First-principles data

PET-OMAD-S (machine-learned potential) gives Ru$_{3}$RhAl$_{4}$ [I4/mmm] (remark: without LO-TO splitting) a highest phonon wavenumber at q = 0 (without LO–TO splitting) of 362 cm⁻¹.
HSE06 gives BaNi$_{4}$Au$_{8}$ [I4/mmm] a DOS within ~0.4 eV of E$_{F}$ of 0.388 states/eV per atom.
HSE06+D3(BJ) predicts that a two-dimensional crystal of TaMoSe$_{4}$ [Pm] (number of layers: 1) has a DOS within ~0.2 eV of E$_{F}$ of 0.356 states/eV per atom.
BEEF-vdW predicts that a Mo substitutional on Ti in ZrTiTa$_{2}$N$_{4}$ [Pmm2] (1-in-4 replacement) has a DOS within ~0.4 eV of E$_{F}$ of 0.351 states/eV per atom.